Compound  Symmetry  Theory  Result
iron aluminum fluoride FeAlF6  R-3  r²SCAN+U  E(next same-spin CB) − E(lowest CB) 0.00 eV; hole effective mass 43 m0; hole density-of-states effective mass 34 m0; Nv at 300 K 4.9e+21 cm⁻³; valence-band separation Ev1 − Ev2 within the VBM spin channel 0.00 eV
potassium osmium fluoride KOsF6  R-3  r2SCAN  E(next same-spin CB) − E(lowest CB) 0.01 eV; hole density-of-states effective mass 46 m0; Nv at 300 K 7.8e+21 cm⁻³; valence-band separation Ev1 − Ev2 within the VBM spin channel 0.00 eV
RbGd(SO4)2·H2O  P21/c  r2SCAN  E(next same-spin CB) − E(lowest CB) 0.00 eV; energy separation to the opposite-spin conduction band minimum 1.46 eV; hole effective mass 31 m0; hole density-of-states effective mass 15 m0; Nv at 300 K 1.5e+21 cm⁻³; valence-band separation Ev1 − Ev2 within the VBM spin channel 0.00 eV